Simulation summary

crystal  space group  functional  result
Zn2Pd5P  Pbam  r2SCAN  volume-normalized absorption cross section of a small nanosphere in water (400–700 nm) 18 μm²/μm³; volume-normalized absorption cross section of a small nanosphere in water (700–1350 nm) 4.8 μm²/μm³
AgC3O5N5  P21/c  r2SCAN  elastic stiffness constant C44 7.2 GPa; elastic stiffness constant C55 12.3 GPa; elastic stiffness constant C66 8.8 GPa; elastic stiffness constant C15 5.9 GPa; elastic stiffness constant C25 2.6 GPa; elastic stiffness constant C35 0.5 GPa
CoMgLa2O6  R-3  r2SCAN+U  bulk modulus B 167 GPa
MnSrKBr5  C2/c  r2SCAN+U+rVV10  K-site Vzz 1.89 ×10²¹ V/m²; K quadrupolar asymmetry parameter ηQ 0.28; absolute value of eQV_zz/h at the potassium nucleus 2.76 MHz; highest zero-field quadrupole resonance frequency of the K nuclei 1.40 MHz; Sr-site Vzz -5.21 ×10²¹ V/m²; Sr quadrupolar asymmetry parameter ηQ 0.24
CrV14  P42/mnm  r2SCAN  Cr-site Vzz 2.47 ×10²¹ V/m²; Cr quadrupolar asymmetry parameter ηQ 0.14; absolute value of eQV_zz/h at the chromium nucleus 8.95 MHz; highest zero-field quadrupole resonance frequency of the Cr nuclei 4.49 MHz
Bi4Ni  P4/nbm  r2SCAN+rVV10  bare Drude plasma energy 4.99 eV; smallest eigenvalue of the unscreened plasma frequency tensor 4.93 eV; lowest plasmon energy 14.79 eV; plasmonic quality factor −ε1/ε2 at 633 nm 0.32; fraction of incident sunlight absorbed by an opaque specimen 30 %; VLT (10 nm film) 13 %
C10H8N14Zn  P-1  r2SCAN+rVV10  average Bader volume of Zn 9.2 Å3; average Bader volume of C 10.6 Å3; average Bader volume of N 13.6 Å3; average Bader volume of H 5.7 Å3
C12H20N2NiO12  P-1  r2SCAN+U+rVV10  N-site Vzz -3.17 ×10²¹ V/m²; N quadrupolar asymmetry parameter ηQ 0.77; absolute value of eQV_zz/h at the nitrogen nucleus 1.56 MHz; highest zero-field quadrupole resonance frequency of the N nuclei 1.48 MHz; Ni-site Vzz 2.60 ×10²¹ V/m²; Ni quadrupolar asymmetry parameter ηQ 0.51
ZnCuCa2  Amm2  r2SCAN  ε1 at 633 nm -9.0; imaginary part of the dielectric constant at a wavelength of 633 nm 8.0
Al4Cr2Zr  I4/mmm  r2SCAN  fraction of incident sunlight absorbed by an opaque specimen 48 %; VLT (10 nm film) 25 %; spectral width of the indefinite-permittivity range 0.00 eV; avg. Im ε_inter for λ from 800 to 2500 nm 33
GaAg2BaTe4  I-42m  r2SCAN+rVV10  mean atoms-in-molecules (AIM) charge on Ag 0.18 e; mean atoms-in-molecules (AIM) charge on Ba 1.42 e; mean atoms-in-molecules (AIM) charge on Ga 0.69 e; mean atoms-in-molecules (AIM) charge on Te -0.62 e
RuCoZrSc  P4mm  r2SCAN  elastic stiffness constant C11 284 GPa; elastic stiffness constant C12 71.9 GPa; elastic stiffness constant C13 81.7 GPa; elastic stiffness constant C33 231 GPa; elastic stiffness constant C44 63.9 GPa; elastic stiffness constant C66 64.8 GPa
Cr4ZnSe8  F-43m  HSE06  computed Eg 0.00 eV
SrHfO3 (strontium hafnium oxide)  R-3  r2SCAN  Sr-site Vzz 1.00 ×10²¹ V/m²; Sr quadrupolar asymmetry parameter ηQ 0.00; absolute value of eQV_zz/h at the strontium nucleus 7.41 MHz; highest zero-field quadrupole resonance frequency of the Sr nuclei 1.24 MHz; Hf-site Vzz 3.71 ×10²¹ V/m²; Hf quadrupolar asymmetry parameter ηQ 0.00
Sc2Hf3ZrN6  C2/m  r2SCAN  per-atom electron population of the occupied N(2p) states 4.2; occupied N 2p band centre relative to EF -5.27 eV
Ga3Mn2V4C3  C2/c  r2SCAN  per-atom electron population of the occupied Ga(4p) states 2.3; occupied Ga 4p band centre relative to EF -3.73 eV; per-atom electron population of the occupied C(2p) states 3.3; occupied C 2p band centre relative to EF -4.77 eV